Computed values

* PdRhAs (P6̄2m): HSE calculated energy band gap 0.0 eV
* Bi₂SrBa₂ (Ibam): r2SCAN+rVV10 abs(CQ) for Sr 30.8 MHz, highest Sr NQR frequency 5.03 MHz, Bi-site Vzz -7.28 ×10²¹ V/m², Bi quadrupolar asymmetry parameter ηQ 0.15, abs(CQ) for Bi 74.3 MHz, highest Bi NQR frequency 12.4 MHz
* CsKNa2Li12Si4O16 (I4/m): r²SCAN conduction-band density-of-states effective mass 0.54 mₑ, 300 K effective density of conduction-band states NC 1e+19 per cm³, spacing of the two lowest CBs 0.89 eV, hole effective mass mh* 5.5 mₑ, DOS effective mass m*_DOS (holes) 6.7 mₑ, effective valence band density of states (300 K) 4.3e+20 per cm³
* RuTiYSi₂ (I4̄m2): r²SCAN nearest-neighbour spacing d(Si–Si) 2.41 Å, closest Ru–Si contact distance 2.49 Å, closest Ti–Si contact distance 2.49 Å, closest Y–Si contact distance 3.06 Å
* PtMnSi (Pnma): r²SCAN density of states at the Fermi level 0.40 per eV per atom
* Ag₅Br₄F (R3m): r2SCAN+rVV10 shifted to the HSE06 gap calculated absorption edge offset above Eg 0.03 eV, direct absorption edge (α = 10 μm⁻¹) 3.97 eV, absorption coefficient at 589 nm from direct transitions 6.0 per μm, theoretical maximum power conversion efficiency of a 0.5 μm thick solar cell from direct absorption 30.4 %
* MoPd4Pt (P2/m): r²SCAN average QTAIM atomic volume of Mo 13.2 Å3, average QTAIM atomic volume of Pd 15.0 Å3, average QTAIM atomic volume of Pt 16.8 Å3
* ScCuBaSeS₂ (Cmcm): r2SCAN shifted to the HSE06 gap a-axis refractive index at 589 nm 2.85, refractive index n along [010] at λ = 589 nm 2.70, real part of the refractive index for E ∥ c at 589 nm 2.95
* AuMnCs₂Br₆ (I4/mmm): r2SCAN+U+rVV10 average Bader charge of Cs 0.86 e, average Bader charge of Mn 1.33 e, average Bader charge of Au 0.47 e, average Bader charge of Br -0.59 e
* La2Al2I (P63/mmc): r2SCAN+rVV10 average QTAIM atomic volume of La 26.5 Å3, average QTAIM atomic volume of Al 25.4 Å3, average QTAIM atomic volume of I 43.0 Å3
* Al₂Co₁₅Pr₂ (R3̄m): r²SCAN ρλ figure of merit along the worst transport axis 17.9 ×10⁻¹⁶ Ω m², current spin polarization 65 %
* W₃V₂Ta (P4/mmm): r²SCAN density of states at the Fermi level 0.81 per eV per atom
* Sr3BO5 (I4/mcm): r²SCAN density of states at the Fermi level 0.44 per eV per atom
* Zr6VTe2 (P-62m): r²SCAN calculated energy band gap 0.0 eV
* C4H5N (Pnma): r2SCAN+rVV10 closest H–N contact distance 1.01 Å, closest C–H contact distance 1.08 Å
* Cu₄Ti₃Ge₄ (Immm): r²SCAN N_3d(EF) of Ti in states/(eV·Ti atom) 0.99, N_3d(EF) of Cu in states/(eV·Cu atom) 0.076, N_4s(EF) of Ge in states/(eV·Ge atom) 0.010, N_4p(EF) of Ge in states/(eV·Ge atom) 0.13
* MnO₅P (C2/c): r2SCAN+U formation energy relative to the convex hull 165 meV atom⁻¹, ρ 3.58 g/cm3
* InAu₄Mg (Cmmm): r²SCAN ρλ figure of merit along the worst transport axis 10.4 ×10⁻¹⁶ Ω m²
* cesium tellurate (Pnma): HSE calculated smallest direct gap 4.92 eV, calculated band gap including spin-orbit coupling 4.93 eV, calculated Eg^dir (with SOC) 4.93 eV
* Ti3Zn2O (P4132): r²SCAN closest Ti–O contact distance 2.12 Å, nearest-neighbour spacing d(Zn–Zn) 2.51 Å
* ilmenite-type zinc metasilicate: r²SCAN E_f -2.4 eV atom⁻¹; vs lab value: ZnSiO3 (orthorhombic, Pbca): formation enthalpy -1232 kJ/mol, or -2.554 eV/atom
* Ni₂Sc₃ (R3̄): r²SCAN density of states at the Fermi level 1.22 per eV per atom
* Au₃Cu₄Ni (I4/mmm): r²SCAN ρλ figure of merit along the worst transport axis 10.9 ×10⁻¹⁶ Ω m²
* WPt2Au (P4/mmm): r²SCAN ε″ (interband, 0.5 eV) 88, ε″ (interband, 0.75 eV) 56, ε″ (interband, 1 eV) 46, ε″ (interband, 1.25 eV) 31, ε″ (interband, 1.5 eV) 28, ε″ (interband, 2 eV) 25